Computed values

[DFT-r2SCAN] Zr7Ta8VC16 (space group P-1): net magnetic moment = 0.00 μB/atom
[DFT-PBEsol] Pt3Bi4Te2 (space group #4): net magnetic moment = 0.00 μB/atom